{"formula": "aqueous [Sn(C6H4O2)(OH)]⁻ ion", "case": "distorted trigonal pyramidal, singlet, ligand bound by 2 phenolic O; ligand, in any protonation state: catecholate", "xc": "B3LYP-D4/C-PCM with no outer waters", "Sn–O(phenolic) bond length [Å]": 2.158, "Sn–O(hydroxide) bond distance [Å]": 2.116}